First-principles data

rVV10 gives Ni2Fe7 (No. 164) (+3.6% biaxial strain in the (0001) plane, other dimensions held) a total magnetic moment per atom of 2.21 μB/atom.